Simulation summary

| compound | space group | case | method | remark | ω_max(Γ) [1/cm] |
|---|---|---|---|---|---|
| C₂₀H₂₀AsF₆O₄S₁₂ | P1̄, triclinic | at 1 GPa | r2SCAN+D3(BJ) | without LO-TO splitting | 3172 |
| Ir₇Zr | Fm3̄m, cubic | - | GFN1-xTB (tight binding) | without LO-TO splitting | 201 |
| CaSrO₄ | C2/m, monoclinic | - | MACE-MPA-0 (machine-learned potential) | doubtful: it relaxed to a cell whose proportions differ from the given one's by over 8%; without LO-TO splitting | 835 |
| SnAlAg₄Sb₂ | P4̄m2, tetragonal | - | PET-MAD-S 1.6 (machine-learned potential) | without LO-TO splitting | 228 |
| TlCu₆Pt | P6̄m2, hexagonal | - | PET-OMat-S (machine-learned potential) | without LO-TO splitting | 212 |
| V3MoAl2C2 | P3m1 | - | PET-OMat-S (machine-learned potential) | without LO-TO splitting | 673 |
| neptunium nitride (NpN) | P6₃mc, hexagonal | - | PET-OMat-S (machine-learned potential) | without LO-TO splitting | 379 |
| Au2NiSn | R3m | - | HSE | without LO-TO splitting | 196 |
| ZnPdSc₂ | Fm3̄m, cubic | - | PET-OMat-S (machine-learned potential) | without LO-TO splitting | 215 |
| CuAg₂Co | P4/mmm, tetragonal | - | SevenNet-0 (machine-learned potential) | without LO-TO splitting | 177 |
| tungsten diarsenide (WAs₂) | I4/mcm, tetragonal | - | SevenNet-l3i5 (machine-learned potential) | without LO-TO splitting | 237 |
| FeCr₃ | P6₃/mmc, hexagonal | - | GGA-PBEsol | without LO-TO splitting | 314 |